DFT results

## pristine aluminum (111) substrate, surface Al atom (bonded to 9 Al, and to O of the adsorbate; 0.3 Å above the adsorbate-free surface's top heavy atom) beside intact adsorbed MeOH, coverage 0.91 per nm²
PBEsol ΔSCF on r2SCAN+rVV10 geometries results
remark: its lab check passed, but had no case like this
aluminum 2p3/2 electron binding energy below the Fermi level after calibration against a single experimental peak: 73.17 eV
aluminum 2p3/2 core-electron binding energy shift (ΔCEBE) from the same level in the substrate: 0.52 eV

## amorphous SiO2 with a surface OH density of 4.1 nm⁻², Al atom (in C2H6Al; bonded to 2 C, and to 2 O of the surface) of reacted AlHMe2 (split into C2H6Al (on O) and H (on Si)), coverage 0.69 per nm²
PBEsol ΔSCF on r2SCAN+rVV10 geometries results
remark: its lab check passed, but had no case like this; one small patch, and a learned potential made the glass; the surface is metastable, as it has a lower form; its calibration, in a metal, may not carry over; other products may be lower
Al 2p3/2 core-electron binding energy (CEBE) from the adsorbate-free substrate's vacuum level on a scale anchored to one measured line: 79.01 eV

## pristine NiAl(110), surface Al atom (bonded to 6 Ni and 4 Al, and to W of the adsorbate; 0.1 Å above the adsorbate-free surface's top heavy atom) beside reacted W(CO)6 (split into C5O5W (on Al and Ni) and CO (on Ni)), coverage 1.08 per nm²
r2SCAN ΔSCF on r2SCAN+rVV10 geometries results
remark: its lab check passed, but had no case like this; its calibration, in a metal, may not carry over; other products may be lower
aluminum 2p3/2 electron binding energy below the Fermi level after calibration against a single experimental peak: 72.38 eV

## clean α-Al2O3(0001) slab, surface Al atom (bonded to 3 O, and to Cl of the adsorbate; 0.6 Å above the adsorbate-free surface's top heavy atom) beside reacted HCl (split into Cl (on Al) and H (on O)), coverage 0.73 per nm²
PBEsol ΔSCF on r2SCAN+rVV10 geometries results
remark: its lab check passed, but had no case like this; its calibration, in a metal, may not carry over; other products may be lower
Al 2p3/2 core-electron binding energy (CEBE) from the adsorbate-free substrate's vacuum level on a scale anchored to one measured line: 78.57 eV

## bare C54-TiSi2(001), Al atom (bonded to O and 2 C, and to Si and 2 Ti of the surface) of intact adsorbed AlMe2(OiPr), coverage 0.64 per nm²
r2SCAN ΔSCF on r2SCAN+rVV10 geometries results
remark: its lab check passed, but had no case like this; the thin slab distorts; the surface is metastable, as it has a lower form; its calibration, in a metal, may not carry over; a bond of the surface opens
aluminum 2p3/2 electron binding energy below the Fermi level after calibration against a single experimental peak: 73.73 eV

## pristine RuAl(110), surface Al atom (bonded to 6 Ru and 3 Al, and to F and C of the adsorbate; 0.1 Å above the adsorbate-free surface's top heavy atom) beside reacted CF (split into C (on Al and Ru) and F (on Al and Ru)), coverage 1.00 per nm²
r2SCAN ΔSCF on r2SCAN+rVV10 geometries results
remark: its lab check passed, but had no case like this; its calibration, in a metal, may not carry over; other products may be lower
aluminum 2p3/2 electron binding energy below the Fermi level after calibration against a single experimental peak: 72.80 eV

## pristine AlN(10-10), surface Al atom (bonded to 3 N, and to P of the adsorbate; level with the adsorbate-free surface's top heavy atom) beside intact adsorbed PH3, coverage 1.08 per nm²
HSE06 ΔSCF on r2SCAN+rVV10 geometries results
remark: its lab check passed, but had no case like this; its calibration, in a metal, may not carry over
Al 2p3/2 core-electron binding energy (CEBE) from the adsorbate-free substrate's vacuum level on a scale anchored to one measured line: 77.85 eV

## Ir(111) with one fcc-bound O atom per four top-layer Ir atoms (2×2 periodicity), Al atom (bonded to 2 C and Cl, and to O of the surface) of intact adsorbed AlMe2Cl, coverage 0.98 per nm²
r2SCAN ΔSCF on r2SCAN+rVV10 geometries results
remark: its lab check passed, but had no case like this; its calibration, in a metal, may not carry over; at best metastable, as a reacted form is lower
aluminum 2p3/2 electron binding energy below the Fermi level after calibration against a single experimental peak: 72.58 eV